Computed values

r2SCAN+rVV10 predicts that a gain peak (mostly the antisymmetric C-H stretch of CH3 bonded to N; the higher in wavenumber of 2 such) in the infrared difference spectrum (after less before, reacting groups only, field normal to the surface, 20 cm-1 line width) of the step Hf-O-H* + Hf(NMe2)4 → Hf-O-Hf(NMe2)3* + HNMe2 (earlier: HfCl4 binds at O-H and loses Cl as HCl, then H2O replaces the grafted group's Cl with OH, releasing HCl (three times)) on hydroxylated α-cristobalite SiO2(101) (single silanols, 4.9 OH/nm²) (A_cell = 1.6 nm²) (remark: such values missed their lab check in r2SCAN+rVV10; the product may have lower forms) has a harmonic frequency of 3063 cm^-1.